At the HSE06 with spin–orbit coupling level, hole-type charge carriers in CCaN2 (space group R-3m) shows an absolute Seebeck coefficient S(T = 600 K) at doping level N = 1e+18 cm⁻³ of 667 μV K⁻¹, an absolute Seebeck coefficient S(T = 600 K) at doping level N = 1e+19 cm⁻³ of 470 μV K⁻¹, an absolute Seebeck coefficient S(T = 600 K) at doping level N = 1e+20 cm⁻³ of 276 μV K⁻¹ and an absolute Seebeck coefficient S(T = 600 K) at doping level N = 1e+21 cm⁻³ of 111 μV K⁻¹.
According to r²SCAN, B2CS (space group I-42d) has a constant-volume specific heat capacity at 298 K of 0.757 kJ/(kg K).
According to r2SCAN with spin–orbit coupling, Ga2O6Sr3 (space group I4/mmm) has a thermoelectric power of the undoped crystal at 900 K of -573 μV K⁻¹.
According to r2SCAN and r2SCAN+rVV10, Mg4Te3Se (space group P-4m2) has a largest electro-optic tensor element rij of 1.04 pm/V, a maximum electro-optic figure of merit n³r of 11.1 pm/V and a largest n³r divided by the dielectric constant along the field of 1.54 pm/V.
According to HSE06 with spin–orbit coupling, NbO2 (space group I41/a) has an intrinsic σ/τ at 900 K of 0.0082 ×10¹⁸ per Ω m s.
According to HSE06 with spin–orbit coupling, n-type carriers in ordered GeSe0.5S0.5 (space group Pmc21) has an absolute Seebeck coefficient S(T = 900 K) at doping level N = 1e+18 cm⁻³ of -708 μV K⁻¹, an absolute Seebeck coefficient S(T = 900 K) at doping level N = 1e+19 cm⁻³ of -510 μV K⁻¹, an absolute Seebeck coefficient S(T = 900 K) at doping level N = 1e+20 cm⁻³ of -314 μV K⁻¹ and an absolute Seebeck coefficient S(T = 900 K) at doping level N = 1e+21 cm⁻³ of -134 μV K⁻¹.
At the r²SCAN level, BaGe3O10Y2 (space group P21/m) shows a constant-volume specific heat capacity at 298 K of 0.435 kJ/(kg K).
At the r²SCAN level, AsPd2 (space group Cmc21) shows a ΔEf of -0.4 eV/atom.
At the r²SCAN level, CsErO7P2 (space group P21/c) shows a square root of the per-axis mean-square displacement (MSD) of Cs at 0 K of 0.049 angstrom, a square root of the per-axis mean-square displacement (MSD) of Er at 0 K of 0.031 angstrom, a square root of the per-axis mean-square displacement (MSD) of P at 0 K of 0.042 angstrom and a square root of the per-axis mean-square displacement (MSD) of O at 0 K of 0.063 angstrom.
According to HSE06 with spin–orbit coupling, electrons in Sr3In2P4 (space group Pnnm) has a maximum PF/τ at 300 K of 7.6 ×10¹⁰ W/(m K² s), a maximum PF/τ at 600 K of 19 ×10¹⁰ W/(m K² s) and a maximum PF/τ at 900 K of 28 ×10¹⁰ W/(m K² s).
At the r²SCAN level, NbO12P3Ti (space group R3c) (remark: signs depend on the cell's orientation) shows an electro-optic coefficient r51 of 0.32 pm/V, an electro-optic coefficient r13 of 0.30 pm/V, an electro-optic coefficient r22 of 0.28 pm/V and an electro-optic coefficient r33 of 0.07 pm/V.
According to HSE06 with spin–orbit coupling, n-type carriers in Al2MgTe4 (space group I-4) has an absolute Seebeck coefficient S(T = 300 K) at doping level N = 1e+18 cm⁻³ of -515 μV K⁻¹, an absolute Seebeck coefficient S(T = 300 K) at doping level N = 1e+19 cm⁻³ of -320 μV K⁻¹, an absolute Seebeck coefficient S(T = 300 K) at doping level N = 1e+20 cm⁻³ of -146 μV K⁻¹ and an absolute Seebeck coefficient S(T = 300 K) at doping level N = 1e+21 cm⁻³ of -55 μV K⁻¹.
At the r2SCAN+rVV10 level, PtSSe (space group P3m1) shows a mean vibrational frequency of 207 cm⁻¹, a θD (from mean phonon frequency) of 398 K, a maximum phonon gap of 43 cm⁻¹, a zero-point energy correction of 38.6 meV/atom and a constant-volume specific heat capacity at 298 K of 0.223 kJ/(kg K).
At the r2SCAN+rVV10 level, I10OsTb6 (space group P-1) (at 300 K) shows a wavenumber below which vibrational modes carry 50% of the heat current of 19 cm⁻¹ and a wavenumber below which vibrational modes carry 90% of the heat current of 55 cm⁻¹.
At the r²SCAN level, LiErP4O12 (space group C2/c) shows a max. polar LO freq. of 1340 cm⁻¹.
According to PBEsol+U, IrLa3O7 (space group Cmcm) (remark: has imaginary modes) has an optical permittivity ε_opt of 7.43, a refr. index of 2.73, a Δn of 0.193, a below-bandgap Fresnel reflectance of 0.214, an optical polarizability of 25.4 Å³ per formula unit and a max. polar LO freq. of 637 cm⁻¹.
According to HSE06 with spin–orbit coupling, hole-type charge carriers in ordered MgSe0.75S0.25 (space group R3m) has an absolute Seebeck coefficient S(T = 300 K) at doping level N = 1e+18 cm⁻³ of 500 μV K⁻¹, an absolute Seebeck coefficient S(T = 300 K) at doping level N = 1e+19 cm⁻³ of 304 μV K⁻¹, an absolute Seebeck coefficient S(T = 300 K) at doping level N = 1e+20 cm⁻³ of 129 μV K⁻¹ and an absolute Seebeck coefficient S(T = 300 K) at doping level N = 1e+21 cm⁻³ of 72 μV K⁻¹.
According to r²SCAN, Al7BN8 (space group Cm) (remark: signs depend on the cell's orientation) has a piezoelectric tensor component e31 of 0.04 C m⁻², a piezoelectric tensor component e32 of 0.41 C m⁻², a piezoelectric tensor component e33 of -0.36 C m⁻² and a piezoelectric tensor component e35 of 0.09 C m⁻².
At the r²SCAN level, Cr6Ge6Sc (space group Amm2) shows a F_vib including zero-point energy at 50 K of 35 meV/atom, a F_vib including zero-point energy at 100 K of 32 meV/atom, a F_vib including zero-point energy at 200 K of 16 meV/atom, a F_vib including zero-point energy at 298 K of -10 meV/atom, a F_vib including zero-point energy at 600 K of -132 meV/atom and a F_vib including zero-point energy at 1000 K of -354 meV/atom.
According to r²SCAN, Ba2TeO5 (space group C2) has a C44 of 10.9 GPa, a C55 of 19.2 GPa, a C66 of 14.0 GPa, a C15 of 1.8 GPa, a C25 of 5.3 GPa and a C35 of 12.7 GPa.
At the r2SCAN with spin–orbit coupling level, CuLaS2 (space group P21/c) shows an intrinsic Seebeck coefficient at 900 K with DOS scattering of -9 μV K⁻¹.
At the r2SCAN+rVV10 level, BaBi2Mg2 (space group P-3m1) (at 600 K) shows a 100 × F_cubic/F_harmonic at classical thermal displacements of 30, a percentage contribution of four-phonon processes to the scattering of heat-carrying phonons of 28 and a percentage of lattice thermal conductivity from wave-like tunnelling of 2.
At the r²SCAN level, cubic La2O3 (space group Ia-3) shows a mean vibrational wavenumber of the La sublattice of 141 cm⁻¹ and a mean vibrational wavenumber of the O sublattice of 329 cm⁻¹.
According to HSE06 with spin–orbit coupling, holes in KH4C2PO6 (space group P21) (remark: The holes are so heavy that they may hop rather than move in bands, which the calculation assumes) has an absolute Seebeck coefficient S(T = 900 K) at doping level N = 1e+18 cm⁻³ of 824 μV K⁻¹, an absolute Seebeck coefficient S(T = 900 K) at doping level N = 1e+19 cm⁻³ of 626 μV K⁻¹, an absolute Seebeck coefficient S(T = 900 K) at doping level N = 1e+20 cm⁻³ of 427 μV K⁻¹ and an absolute Seebeck coefficient S(T = 900 K) at doping level N = 1e+21 cm⁻³ of 226 μV K⁻¹.
At the r²SCAN level, α-CV2 shows a median phonon energy weighted by contribution to the resistivity at 77 K of 22 meV.
At the r2SCAN+rVV10 level, ordered GaSe0.5S0.5 (space group P-3m1) (at 600 K) shows a wavenumber below which vibrational modes carry 50% of the heat current of 59 cm⁻¹ and a wavenumber below which vibrational modes carry 90% of the heat current of 118 cm⁻¹.
At the r2SCAN+U level, calcite-type BCrO3 (at 300 K) shows an upper cut-off frequency enclosing 50% of the integrated spectral thermal conductivity κ(ω) for 100 nm grains of 187 cm⁻¹ and an upper cut-off frequency enclosing 90% of the integrated spectral thermal conductivity κ(ω) for 100 nm grains of 328 cm⁻¹.
At the r²SCAN level, Li3O4Ta (space group Pmn21) shows a C44 of 39.2 GPa, a C55 of 45.7 GPa and a C66 of 33.6 GPa.
According to r²SCAN, CsVO3 (space group Pbcm) (remark: without LO-TO splitting) has a maximum zone-center phonon frequency (no LO-TO splitting) of 986 cm⁻¹.
At the r2SCAN+rVV10 level, Mg2GeSe4 (space group I-42m) shows a F_vib including zero-point energy at 50 K of 32 meV/atom, a F_vib including zero-point energy at 100 K of 27 meV/atom, a F_vib including zero-point energy at 200 K of 7 meV/atom, a F_vib including zero-point energy at 298 K of -24 meV/atom, a F_vib including zero-point energy at 600 K of -162 meV/atom and a F_vib including zero-point energy at 1000 K of -404 meV/atom.
According to PBEsol with spin–orbit coupling, CuHfNiSi2 (space group I-4m2) has a Drude plasma frequency in the a direction of 4.4 eV and a c-axis plasma frequency of 4.2 eV.
According to r2SCAN with spin–orbit coupling, hole-type charge carriers in Ca6Se5Te (space group C2/m) has a maximum PF/τ at 300 K of 5.6 ×10¹⁰ W/(m K² s), a maximum PF/τ at 600 K of 15 ×10¹⁰ W/(m K² s) and a maximum PF/τ at 900 K of 24 ×10¹⁰ W/(m K² s).